Q: What does HSE06 give for monoclinic strontium silver ruthenium oxide (Sr₂Ag₃RuO₆) (space group C2/m)?
A: The calculated minimum direct band gap is 1.96 eV.

Task: estimate the HSE06 result for C10H10Cl2N2O (space group P-1).
Answer: calculated minimum direct band gap 4.76 eV and calculated band gap with SOC 4.76 eV

Task: estimate the HSE06 result for La2PoO2 (space group I4/mmm).
Answer: calculated minimum direct band gap 2.59 eV, calculated band gap with SOC 1.73 eV and calculated SOC-corrected minimum direct gap 1.85 eV

Task: estimate the HSE06 result for monoclinic rubidium scandium uranium sulfide (Rb₃ScU₂S₆) (space group C2/m).
Answer: calculated minimum direct band gap 0.66 eV

Q: What does r2SCAN+rVV10 give for tetragonal thallium zinc chloride (Tl₃ZnCl₅) (space group I4/mcm)?
A: The calculated minimum direct band gap is 3.55 eV and the calculated band gap with SOC is 3.29 eV.

Task: estimate the HSE06 result for KSb2F7 (space group P21/c).
Answer: calculated minimum direct band gap 5.50 eV, calculated band gap with SOC 5.46 eV and calculated SOC-corrected minimum direct gap 5.47 eV

Q: What does r2SCAN+rVV10 give for monoclinic MnSbSe₂Cl (space group C2/m)?
A: The calculated minimum direct band gap is 1.60 eV and the calculated band gap with SOC is 1.40 eV.

Task: estimate the HSE06 result for monoclinic niobium pentafluoride (NbF₅) (space group C2/m).
Answer: calculated minimum direct band gap 7.00 eV and calculated band gap with SOC 6.97 eV

Q: What does HSE06 give for orthorhombic sodium lithium copper fluoride (NaLiCuF₄) (space group Imma)?
A: The calculated minimum direct band gap is 4.18 eV.

Task: estimate the HSE06 result for Cs8O3Br2 (space group C2/m).
Answer: calculated minimum direct band gap 2.21 eV and calculated band gap with SOC 2.16 eV

Task: estimate the HSE06 result for trigonal strontium bismuth oxide (SrBi₂O₆) (space group P-31m).
Answer: calculated minimum direct band gap 2.91 eV, calculated band gap with SOC 2.81 eV and calculated SOC-corrected minimum direct gap 2.94 eV
As measured, it has an optical gap of 2.0 eV (diffuse reflectance).

Q: What does HSE06 give for monoclinic Li₄Ni₃MnP₄O₁₆ (space group Pm)?
A: The calculated minimum direct band gap is 4.28 eV.